[r2SCAN+rVV10] Mn-Pt-Cu compound MnPt3Cu (Cmcm), (001) surface plane, 7.7 Å thick film (remark: not the ground state; doubtful: it includes the strain energy of another functional's geometry): specific surface energy = 2.36 J m-2
[hybrid DFT (HSE06)] BiAlTe3 (bismuth aluminum telluride) (P21/m), (010) surface plane, 16.6 Å thick film (remark: doubtful: it includes the strain energy of another functional's geometry): specific surface energy = 0.13 J m-2
[DFT (r2SCAN)] Ba3In2As4 (barium indium arsenide) (C2/m), (110) surface plane, 12.5 Å thick film: specific surface energy = 0.47 J m-2
[hybrid DFT (HSE06)] Sr-La compound SrLa2 (I4/mmm), (110) surface plane, 13.2 Å thick film (remark: doubtful: it includes the strain energy of another functional's geometry): specific surface energy = 0.58 J m-2
[PET-OMAD-S (machine-learned potential)] Mg-Pd-Ga compound MgPdGa (P-62m), (10-10) surface plane, 21.3 Å thick film: specific surface energy = 1.12 J m-2
[hybrid DFT (HSE06)] In2Al3As5 (indium aluminum arsenide) (Cm), (010) surface plane, 8.3 Å thick film: specific surface energy = 0.66 J m-2
[DFT (r2SCAN)] Ti3HfC2As2 (P3m1), (11-20) surface plane, 6.4 Å thick film: specific surface energy = 2.08 J m-2
[PET-OMAD-S (machine-learned potential)] LaIrPdGa2 (P4/nmm), (100) surface, 4.3 Å film: specific surface energy = 1.05 J m-2
[r2SCAN+rVV10] FeAsSe (P21/c), (100) surface plane, 10.7 Å thick film (remark: doubtful: it includes the strain energy of another functional's geometry): specific surface energy = 1.29 J m-2
[DFT (PBEsol)] Fe-Co-Pd-Ni compound Fe2CoPdNi2 (C2/m), (100) surface plane, 15.1 Å thick film: specific surface energy = 2.36 J m-2
[hybrid DFT (HSE06)] In3AlAs2Sb2 (P3m1), (11-20) surface, 4.4 Å film (remark: doubtful: it includes the strain energy of another functional's geometry): specific surface energy = 0.32 J m-2
[DFT (r2SCAN)] Sc2CoSi2 (scandium cobalt silicide) (P4/mbm), (100) surface plane, 12.2 Å thick film: specific surface energy = 1.84 J m-2
[DFT (PBEsol)] C40 TiSi2 (P6222), (0001) surface, 8.7 Å film: specific surface energy = 2.02 J m-2
[mBEEF] AuAsTe (Cm), (010) surface plane, 6.0 Å thick film (remark: doubtful: it includes the strain energy of another functional's geometry): specific surface energy = 0.30 J m-2
[hybrid DFT (HSE06)] CaZnIn4 (Cmcm), (110) surface, 13.0 Å film (remark: doubtful: it includes the strain energy of another functional's geometry): specific surface energy = 0.53 J m-2
[SevenNet-l3i5 (machine-learned potential)] La3Pt2CuIn3 (P-62m), (10-10) surface, 20.0 Å film: specific surface energy = 0.75 J m-2